According to GGA-PBE, Li2NbTaO6 in R3 (remark: doubtful) has a CBM effective mass of 2.70 m_e.

According to GGA-PBE, Ni3CoFe2B6 in Amm2, #38 has a D(E) averaged from about 0.4 eV below to about 0.4 eV above EF of 0.448 states/eV per atom, a near-EF spin polarization of -8.25 % and a largest on-site spin moment of 1.224 μB.

According to HSE06@PBE, Mo2S3Te in P3m1, #156 has a calculated energy band gap of 0.84 eV.

According to GGA-PBEsol, AgPtRu2 in P3m1, #156 (-1.5% biaxial strain in the (0001) plane) (remark: doubtful) has an E(ε) − E(0) of 12.06 meV/atom.

According to GGA-PBE, Al3In3Au2Co2 in Pm, #6 has a ΔHf of -0.18 eV per atom.

According to GGA-PBEsol, In2BAlN4 in I-4, #82 (+2% biaxial strain in the (001) plane, other dimensions held) has a CBM effective mass of 0.19 m_e.

At the PET-OMAD-S (machine-learned potential) level, BeCd3Se3Te in P3m1, #156 shows an elastic stiffness coefficient c44 of 15.42 GPa, a Poisson's ratio (Hill) of 0.347, a longitudinal sound speed in the polycrystalline material of 3.699 km/s, a transverse elastic wave velocity in the polycrystal of 1.792 km/s and a θD from elastic constants of 200.9 K.

According to PBE+U, NiSr3O4F in I4/mcm, #140 has a ΔHf of -2.69 eV per atom.

At the GGA-PBE level, Nb3TaO8 in Cmmm, #65 (+1% uniaxial strain along [001]) shows a calculated energy band gap of 0.00 eV.

According to WC, cesium hexachloroiridate in Fm-3m, #225 has a D(E) averaged from about 0.2 eV below to about 0.2 eV above EF of 0.743 states/eV per atom, a near-EF spin polarization of -83.13 % and a largest on-site spin moment of 0.576 μB.

At the PBE+D3(BJ) level, GaIn3Se3S in P3m1, #156 (+1.2% biaxial strain in the (0001) plane) shows a lowest optical-branch frequency at the BZ center (negative for an imaginary mode) of 20.26 cm⁻¹.

According to MACE-MPA-0 (machine-learned potential), ZnMg2O3 in P3m1, #156 (P3m1 order with 17% unlike pairs) has a ΔHf of -2.37 eV per atom.